DFT results

Formula	Symmetry	Case	Functional	Remark	Result
gas-phase dissociative electron attachment e⁻ + RuCp2 → RuCp⁻ + Cp	-	-	ωB97M-V//ωB97X-D3(BJ)	not checked against measurements; a ground state's spin is unsure	thermochemical threshold energy at 0 K 5.37 eV
unsupported 2-cation-layer ZrO2 (100) slab cleaved from the monoclinic P21/c phase	-	clean slab	r2SCAN+rVV10	not checked against measurements; the k-mesh can miss a band edge	ionisation energy (mean of both faces) 7.62 eV; electron affinity (mean of both faces) 3.69 eV; theoretical band gap (counting any surface states) 3.9 eV
the gas-phase dissociative ionization e⁻ + ZnCl(hmds) → ZnCl + hmds⁺ (rearranged) + 2 e⁻	-	hmds: bis(trimethylsilyl)amido	ωB97M-V//ωB97X-D3(BJ)	not checked against measurements	thermochemical threshold energy at 0 K 9.50 eV
bare W(110)	-	bis(ethylcyclopentadienyl)ruthenium adsorbed, 1.13 nm² cell	transition-state theory on r2SCAN+rVV10	crowded by its periodic images; the adsorbed molecule has a nearly broken bond	Arrhenius activation energy of molecular desorption (250 °C) 4.53 eV; log10 of the prefactor of molecular desorption in s⁻¹ (250 °C) 18.9; log10 of the rate constant of molecular desorption in s⁻¹ (150 °C) -35.0; log10 of the rate constant of molecular desorption in s⁻¹ (250 °C) -24.7; log10 of the rate constant of molecular desorption in s⁻¹ (350 °C) -17.7; log10 of the rate constant of molecular desorption in s⁻¹ (450 °C) -12.7
the aqueous cleavage of the Si-Ge bond of SiF3-GeH3 (a cluster model of SiGe) by F⁻	-	3 further explicit waters, etchant at 1 mol/L, associative path	PBE0-D3(BJ)/SMD//B3LYP-D4	this method missed its lab check; no saddle was found, so a constrained structure stands in for it; in ωB97M-V/SMD it lies below a neighboring minimum, so is no barrier from that side	Gibbs energy of the first transition state relative to the separated reactants (Si-F forms, 25 °C) 33.4 kJ/mol
the reaction Hf(N(CH3)2)(NH2)* → Hf(N(CH3)2)* + NH2* on Hf/N-terminated HfN(100)	-	-	RPBE//rev-vdW-DF2	this method puts whole depositions too far uphill; the program warned about an electronic state	reaction energy (each species adsorbed separately) 1.39 eV
copper	Fm-3m	brittle cleavage on a (111) plane containing an interstitial helium layer, Γ_He = 4.52 nm⁻² (1 per 4 primitive 2D cells), cell charge q = 0, cleaved between atomic planes spaced by 2.06 Å	PBEsol on rescaled r2SCAN geometries	not checked against measurements; the guests' form in the crystal is probably only metastable	change in the relaxed work of separation per He atom (its segregation energy from the crystal to the new surface, negative if it embrittles) -4.16 eV; relative change in the relaxed work of separation (from the pure crystal's) -92.3 %; relaxed work of separation (both faces together) 0.254 J/m²
(0001)-oriented wurtzite Al0.67Sc0.33N between shorted (110)-oriented molybdenum electrodes	-	8 cation planes thick, ordered alloy with zigzag chains of the rarer cation, bcc Mo strained to fit the film, abrupt single-domain model, with 1 N added for each outermost cation at its top interface, polarized away from the top interface	r2SCAN+rVV10	the same calculation in HSE06 missed its lab check; an electrode reconstructed	electron barrier (interface that the polarization points away from) 2.13 eV; electron barrier (interface that the polarization points toward) 1.31 eV; hole barrier (interface that the polarization points away from) 1.02 eV; hole barrier (interface that the polarization points toward) 1.84 eV
h-boron nitride	-	Va_B–H_i center, at the measured lattice, charge -1, spin 1/2, about C2v symmetry, nucleus: H with 1 N at 1.02 Å, part of the defect, 1.87 Å from the atom with the most spin	HSE06	-	principal ¹H hyperfine value (smallest in size) 5.87 MHz; principal ¹H hyperfine value (middle in size) 11.4 MHz; principal ¹H hyperfine value (largest in size) -14.9 MHz
bare Si(100), with buckled dimers (p(2×2))	-	reaction SiCl4 → SiCl3* + Cl* (dissociative adsorption), calculated in a cell of 1.18 square nanometers	r2SCAN+rVV10	-	Si-Si distance at the transition state (a bond that the reaction forms) 2.41 Å; Cl-Si distance at the transition state (a bond that the reaction forms) 3.07 Å; Si-Cl distance at the transition state (a bond that the reaction breaks) 2.17 Å
amorphous MoO3 with 4.1 OH per nm² (a model of molybdenum's native oxide)	-	MoCl5 adsorbed, 1.46 nm² cell	HSE06-D3(BJ)//r2SCAN+rVV10	not checked against measurements; one patch of a glass that a learned potential made	molecular adsorption energy (negative if bound) -0.95 eV
gaseous BiF2⁻	-	triplet, anion of: bismuth difluoride	ωB97X-D3(BJ)	a ground state's spin is unsure	Hirshfeld charge on the Bi atom 0.00 e; Hirshfeld charge on each F atom -0.50 e; Hirshfeld spin population on the Bi atom 1.84; Hirshfeld spin population on each F atom 0.08